First-principles data

crystal, space group, method, remark, result
AgBS₂, "I-42d, tetragonal", r2SCAN, doubtful, hole mass (harmonic mean over directions) 0.813 m_e
ordered TiS₂Br₁.₅Cl₀.₅, "P1, triclinic", rVV10, -, hole mass (harmonic mean over directions) 1.555 m_e; shear modulus (Hill average) 14.85 GPa; Young's modulus (Hill average) 37.57 GPa; Poisson's ratio (Hill average) 0.265
CdBe₃Te₄, "Pmm2, orthorhombic", r2SCAN, doubtful, hole mass (harmonic mean over directions) 0.361 m_e
LaAlSe2, P21, r2SCAN, -, hole mass (harmonic mean over directions) 0.386 m_e